Task: estimate the r2SCAN+rVV10 result for a sheet of V2ClF2Br3 (remark: doubtful: the cell and its end members may not have kept one structure).
Answer: energy of mixing from V2Cl3Br3 and V2F3Br3 as such sheets -33.11 meV/atom